First-principles data

InMe3 adsorbed on amorphous SiO2 with 2.1 OSiMe3 and 2.1 OH per nm² (adsorbed as the whole molecule, 0.69 per square nanometre) was studied in ωB97M-V//r2SCAN+rVV10 (remark: not checked against measurements; distant slab atoms move, so it may depend on the cell's size; one small patch, and a learned potential made the glass; the surface is metastable, as it has a lower form), where its E_ads (negative for stable adsorption) equals -0.91 eV.

AlMe2Cl adsorbed on bare rutile TiO2(110) (coverage 0.87 per nm², intact) was studied in RPA@PBEsol//r2SCAN+rVV10 (remark: not checked against measurements; depends on the slab's thickness; counts from the monomer, though the vapour can be largely dimers), where its E_ads (negative for stable adsorption) equals -1.84 eV.

CH₃I adsorbed on Si-terminated t-WSi₂(112) was studied in rev-vdW-DF2 (remark: this method missed its lab check), where its adsorption energy (negative values indicate binding) equals -0.53 eV and its formation energy w.r.t. CH₄(g) + HI(g) + H₂(g) equals 0.13 eV.

Within vdW-DF2, EtSH adsorbed on Mo(110), with half a layer of O in threefold hollows (2×1) (coverage 0.89 per nm², intact) (remark: not checked against measurements; at best metastable, as a reacted form is lower in r2SCAN+rVV10) is found to have an E_ads (negative for stable adsorption) of -0.79 eV.

Within HSE06-D3//r2SCAN+rVV10, TaF₅ on mono-H-terminated Si(100)-(2×1), both dimer atoms carrying one H each (adsorbed as the whole molecule, 0.85 per square nanometre) (remark: not checked against measurements; counts from the monomer, though the vapour can be largely dimers) is found to have an E_ads (negative for stable adsorption) of -0.64 eV.

Al(C₂H₅)₂Cl on the Al-terminated (100) surface of RuAl was studied in r2SCAN+rVV10//rev-vdW-DF2 (remark: the same calculation in rev-vdW-DF2 missed its lab check), where its adsorption energy (negative values indicate binding) equals -2.12 eV and its formation energy relative to Al(s), CH₄(g), HCl(g) and H₂(g) equals -0.10 eV.

Within RPBE//rev-vdW-DF2, CH₃CH(CH₃)OH* on Si-terminated C54-TiSi₂(111) (remark: the same calculation in rev-vdW-DF2 missed its lab check) is found to have an adsorption energy (negative values indicate binding) of 0.06 eV and a formation energy w.r.t. CH₄(g) + H₂O(g) + H₂(g) of 2.65 eV.

Within r2SCAN+rVV10, CF₄ adsorbate on the clean (111) surface of iridium (adsorbed as the whole molecule, 0.98 per square nanometre) (remark: this method missed its lab check) is found to have an E_ads (negative for stable adsorption) of -0.26 eV.

Within r2SCAN+rVV10, N₂O adsorbed on fluorinated monoclinic HfO₂(001) with 7.6 bridging F per nm² (adsorbed as the whole molecule, 0.95 per square nanometre) (remark: not checked against measurements; one of several forms of this termination; the surface is metastable, as it has a lower form) is found to have an E_ads (negative for stable adsorption) of -0.59 eV.

EtCpH adsorbed on the Ni(111) surface (EtCpH: 1-ethylcyclopentadiene) was studied in RPBE//rev-vdW-DF2 (remark: the same calculation in rev-vdW-DF2 missed its lab check), where its adsorption energy (negative values indicate binding) equals 0.06 eV and its E_f (vs. CH₄(g), H₂(g)) equals 8.01 eV.

pyrrole adsorbed on TiN(111), with a full layer of O in the places of the next N, and H on one O in three (adsorbed as the whole molecule, 1.08 per square nanometre) was studied in r2SCAN+rVV10 (remark: not checked against measurements; an idealized termination), where its E_ads (negative for stable adsorption) equals -0.67 eV.

CoCp2 adsorbed on Ru(0001), with a full layer of H in fcc hollows (adsorbed as the whole molecule, 0.99 per square nanometre) was studied in r2SCAN+rVV10 (remark: not checked against measurements), where its E_ads (negative for stable adsorption) equals -1.15 eV.